Calculations on cubic ScRu3B (No. 221) with r²SCAN, with independent particles yield a film extinction coefficient at 365 nm of 3.39 and a Re(ñ) of the film at 365 nm of 3.37.
Calculations on cubic LiMgAgSi (No. 216) with r²SCAN+rVV10, with independent particles yield a film extinction coefficient at 365 nm of 4.05 and a Re(ñ) of the film at 365 nm of 2.92.
With r²SCAN with the gap of HSE06, with independent particles, we obtain for rhombohedral BiGeSe3 (No. 148) a film extinction coefficient at 365 nm of 2.13 and a Re(ñ) of the film at 365 nm of 4.09.
Calculations on LaAg2O4 (C2/c) with r²SCAN with the gap of HSE06, with independent particles yield a film extinction coefficient at 365 nm of 0.72 and a Re(ñ) of the film at 365 nm of 3.28.
Calculations on orthorhombic HgGe6SiSbAs (No. 44) with r²SCAN, with independent particles yield a film extinction coefficient at 365 nm of 2.27 and a Re(ñ) of the film at 365 nm of 3.87.
With r²SCAN with the gap of HSE06, with independent particles, we obtain for MgHf2CoNi2Sb3 (P3m1) a film extinction coefficient at 365 nm of 2.43 and a Re(ñ) of the film at 365 nm of 3.90.
Calculations on tetragonal Zr4TiN5 (No. 87) with r²SCAN, with independent particles yield a film extinction coefficient at 365 nm of 0.66 and a Re(ñ) of the film at 365 nm of 1.25.
Calculations on Ca2Bi2TiTa2O12 (Pc) with r²SCAN with the gap of HSE06, with independent particles yield a film extinction coefficient at 365 nm of 0.00 and a Re(ñ) of the film at 365 nm of 2.44.